Computed values

reaction Rh(acac)(CO)* → Rh(acac)* + CO* on Rh(211), acac: acetylacetonate by harmonic transition-state theory on RPBE//rev-vdW-DF2 → log10(k_f/s⁻¹) at 200 °C 6.7, log10(k_f/s⁻¹) at 300 °C 7.6, log10(k_f/s⁻¹) at 400 °C 8.3, log10 of the reverse reaction rate per site in s⁻¹ at unit coverages and 300 °C 6.9
reaction Al(hfac)(CH3)* → Al(CH3)* + hfac* on Cu(111), hfac: hexafluoroacetylacetonate by harmonic transition-state theory on optB88-vdW//rev-vdW-DF2 (remark: the same calculation in rev-vdW-DF2 missed its lab check on barriers) → log10(k_f/s⁻¹) at 200 °C -4.1, log10(k_f/s⁻¹) at 300 °C -0.8, log10(k_f/s⁻¹) at 400 °C 1.4, log10 of the reverse reaction rate per site in s⁻¹ at unit coverages and 300 °C 13.1
the reaction AlCl3* + CuI* → AlCl3I* + Cu* on Al-terminated θ-CuAl2(001) by harmonic transition-state theory on rev-vdW-DF2 (remark: this method missed its lab check on barriers) → lg(k_f/s⁻¹) at 200 °C, site-normalised, unit coverages 3.8, lg(k_f/s⁻¹) at 300 °C, site-normalised, unit coverages 5.3, lg(k_f/s⁻¹) at 400 °C, site-normalised, unit coverages 6.3
MoI2* → MoI* + I* on Mo(110) by harmonic transition-state theory on optB88-vdW//rev-vdW-DF2 (remark: the same calculation in rev-vdW-DF2 missed its lab check on barriers; a bond is so stretched that an adsorbate may be little more than its pieces) → log10(k_f/s⁻¹) at 200 °C 7.8, log10(k_f/s⁻¹) at 300 °C 8.5, log10(k_f/s⁻¹) at 400 °C 9.1